First-principles data

crystal & system & theory & remark & result \\
\hline
hydroxylated α-cristobalite SiO₂(101) (single silanols, 4.9 OH/nm²) & band of the antisymmetric N-H stretch of NH2 bonded to Hf (one mode per cell) at the reacting site after the step O-HfCl3* + NH3 → O-HfCl2(NH2)* + HCl (earlier: HfCl4 binds at O-H and loses Cl as HCl), 1.6 nm² supercell & GGA-PBEsol & not checked against measurements; the product may have lower forms; rough, from few k-points & absolute IR intensity A per cell (E ∥ surface, both directions summed) 7.6 km/mol \\
Si₀.₅Ge₀.₅(100)-(2×1) with the single dangling bond of every dimer atom passivated by H & band of the bend of GeH bonded to two Ge and Si (2 modes per cell) at the reacting site before the step Si-H* + Hf(NMe2)4 → Si-Hf(NMe2)3* + HNMe2, 1.2 nm² supercell & rev-vdW-DF2 & not checked against measurements; one random arrangement of the alloy & infrared intensity per cell for polarization perpendicular to the surface 0.4 km/mol \\